Computed values

r2SCAN+rVV10 run on (XeF2)(IF5) in I4/m finished: effective mass of holes in the a–b plane = 3.0 m_e, hole effective mass along [001] = 3.1 m_e
r2SCAN meta-GGA run on K2ZnPd2O6 in C2/m finished: effective hole mass parallel to b = 3.8 m_e, effective mass of holes at 2° to the bc-plane normal = 4.0 m_e, valence-band hole effective mass at an angle of 2° to c = 18 m_e
r2SCAN+U run on MnP4O12 in P21 finished: effective hole mass parallel to b = 14 m_e, mh* (4° from a) = 38 m_e
r2SCAN meta-GGA run on TlSc2PuO8 in Cmmm finished: hole effective mass along [001] = 1.0 m_e, effective hole mass parallel to b = 1.2 m_e, a-axis hole mass mh,a = 2.2 m_e
r2SCAN+rVV10 run on BaAg2RuCl8 in P-1 finished: hole eff. mass (12° from [01−1]) = 3.7 m_e, hole eff. mass (9° from [011]) = 9.4 m_e, effective mass of holes at 3° to the bc-plane normal = 20 m_e
r2SCAN+U run on Ba2CrF6 in Cmce finished: effective hole mass parallel to b = 5.3 m_e, hole effective mass along [001] = 6.3 m_e
r2SCAN+rVV10 run on C16H14OS in Pc finished: effective mass of holes at 6° to the bc-plane normal = 5.7 m_e, effective hole mass parallel to b = 15 m_e, valence-band hole effective mass at an angle of 6° to c = 16 m_e
r2SCAN meta-GGA run on Y6MgSi2Se14 in P3 finished: effective mass of holes in the a–b plane = 1.7 m_e, hole effective mass along [001] = 4.0 m_e